DFT results

compound, system, functional, shortest Ni-Mo distance [Å], Bader charge of the Ni solute [e], "expansion normal to the boundary, relative to the clean one [Å]"
Ni at the Σ9 (221)[1-10] symmetric tilt boundary in body-centred cubic Mo, "taking the place of molybdenum atoms, 1.12 solute atoms per square nanometre", r²SCAN, 2.36, -0.72, -0.07